At the WC level, Rb2MgHgF6 (Fm-3m) (remark: without LO-TO splitting) shows a top optical phonon of 500 cm⁻¹. At the DFT-PBEsol level, Pb5S3Te2 (C2/m) shows an energy of formation of -0.46 eV per atom. At the PBEsol+DMFT level, HRhO2 (Pmn21) shows a calculated band gap of 1.61 eV. At the DFT (LDA) level, Ag2PtPd (P4/mmm) (remark: doubtful: it includes the strain energy of another functional's geometry) shows an energy of formation of 0.04 eV per atom. At the DFT-r2SCAN level, ZrTiZn4 (F-43m) (+0.75% biaxial strain in the (001) plane) shows a net moment of 0.43 μB per atom. According to PET-OMat-S (machine-learned potential), GaNiRuSi (Pmmm) has a lowest optical phonon at the zone centre (negative if imaginary) of 108.1 cm⁻¹. According to OFR2, Ni5Ta (P-62m) (-1.5% [0001] uniaxial strain) has a density of states within about 0.2 eV of the Fermi level of 0.753 states/eV per atom, an energy relative to the unstrained cell of 2.774 meV/atom and a uniaxial stress, positive in tension of -4.619 GPa. At the DFT (LDA) level, Ag3LaSi (Cm) (same cell size and shape as LaAg3Ga) shows a density of states within about 0.2 eV of the Fermi level of 0.438 states/eV per atom. According to DFT-r2SCAN, SnCs2Br3ClI2 (Fmm2) (remark: doubtful) has a mean electronic relative permittivity of 3.392 and a long-wavelength refractive index (mean over directions) of 1.842. At the DFT-HSE06 level, PdTi3 (Cmcm) shows a calculated band gap of 0.00 eV. At the PBEsol+D3(BJ) level, Li4RbCsAsP (Pmm2) (remark: without LO-TO splitting) shows a top optical phonon of 479 cm⁻¹. According to DFT-PBEsol, AlGa2N2P (Imm2) (under biaxial strain of +1% in the (100) plane) has a lowest optical phonon at the zone centre (negative if imaginary) of 149.9 cm⁻¹. At the DFT (LDA) level, Hg3As2BrCl (P1) shows a mean electron mass of 0.17 electron masses. At the SCAN+rVV10 level, PbFCl-type lanthanum fluoride selenide (P4/nmm) shows an energy of formation of -3.37 eV per atom. According to DFT-r2SCAN, Tl2LiIrCl6 (I4/m) has a volume of 23.8 Å³ per atom. At the r²SCAN+rVV10 level, HfRbCsCl4Br2 (I-4m2) (remark: doubtful: the cell and its end members may not have kept one structure) shows an energy of mixing from Rb2HfCl4Br2 and Cs2HfCl4Br2 in the I4/mmm structure of 2.288 meV/atom. At the DFT-PBEsol level, Sn2Ca2SiP (P4mm) shows a lowest optical phonon at the zone centre (negative if imaginary) of 52.64 cm⁻¹. According to MACE-MPA-0+D3(BJ) (machine-learned potential), Zn3PBrI2 (Pm) has a shear modulus (Hill average) of 16.55 GPa, a Young's modulus (Hill average) of 42.37 GPa, a Poisson's ratio (Hill average) of 0.280, a longitudinal speed of sound in a polycrystal of 3.384 km/s, a transverse speed of sound in a polycrystal of 1.870 km/s and an elastic Debye temperature of 204.0 K. At the DFT-r2SCAN level, CdMgS2 (I-42d) (remark: without LO-TO splitting) shows a top optical phonon of 350 cm⁻¹. According to DFT-r2SCAN, Hf4Mn (I4/m) (on the lattice of Ta4Mn) has a density of states within about 0.2 eV of the Fermi level of 0.834 states/eV per atom. According to vdW-DF3-opt1, SnGeIn2S5 (R3m) has a volume of 22.2 Å³ per atom. At the DFT-HSE06 level, Zn4GeSe5 (I4) shows a volume of 20.8 Å³ per atom. At the SOGGA level, NbTaGe (I4mm) shows a density of states within about 0.2 eV of the Fermi level of 0.521 states/eV per atom and a mean Fermi velocity of 4.923 10⁵ m/s. According to WC, AlCuRh2 (Fm-3m) has a density of states within about 0.2 eV of the Fermi level of 0.989 states/eV per atom and a mean Fermi velocity of 3.488 10⁵ m/s.